Calculated properties

LAK on r²SCAN geometries run on amorphous multicomponent oxide with In, Ga and Zn cations in a mole ratio of 4:2:3, H on metal at an O vacancy holding one H (charge -1; with two electrons trapped on metals) (remark: such values missed their lab check, which had only other elements; a learned potential made the glass; most sites may ionize in a larger cell; some sites include a lasting rearrangement of the glass; most sites are probably less stable than at charge +1) finished: size of the quadrupole coupling C_Q of ²H (mean over the 3 sites where it's bonded to 1 In and 1 Zn) = 0.067 MHz
r2SCAN meta-GGA run on amorphous multicomponent oxide with In, Ga and Zn cations in a mole ratio of 1:1:2, hydroxyl's H at interstitial H (charge -1; with two electrons trapped on metals) (remark: such values missed their lab check, which had only other elements; a learned potential made the glass; most sites may ionize in a larger cell; some sites aren't minima in HSE06; most sites include a lasting rearrangement of the glass; most sites are probably less stable than at charge +1) finished: size of the quadrupole coupling C_Q of ²H (mean over the 12 sites where its O is bonded to 1 In and 2 Zn) = 0.239 MHz, size of the quadrupole coupling C_Q of ²H (mean over the 4 sites where its O is bonded to 3 Zn) = 0.223 MHz